Simulation summary

Formula & Symmetry & Functional & Remark & C11 [GPa] & C12 [GPa] & C13 [GPa] & C33 [GPa] & C44 [GPa] \\
\hline
hexagonal MnCo₃ & P-6m2, hexagonal & r2SCAN & doubtful & -197.6 & 593.6 & 102.5 & 310.5 & 3.45 \\